C on Si's site next to Ga on Si's site in alpha-quartz SiO2 [P3221] (charge -1, C1 symmetry, local vibrational mode: the 3rd highest of 5, in a phonon gap) was studied in r2SCAN (remark: its lab check passed, but had no case like this), where its harmonic frequency equals 950 cm⁻¹, its harmonic frequency with ¹³C substituted for ¹²C at the defect C atom equals 939 cm⁻¹ and its harmonic wavenumber after ¹⁶O → ¹⁸O isotopic substitution of one oxygen atom 1.43 Å from the defect's carbon equals 931 cm⁻¹.

Within rev-vdW-DF2, the band of the Si-C stretch of CH3 bonded to Si (mixed with the wag of SiH2 bonded to C and Ge; one mode per cell) at the reacting site after the step SiH3CH3(g) → SiH2CH3* + H* (at neighbouring atoms of two dimers in one row (bare Si and bare Ge)) on clean Si(001)-2×1 (2.4 nm² cell) (remark: the product may have lower forms) is found to have a harmonic vibrational frequency of 683 cm⁻¹.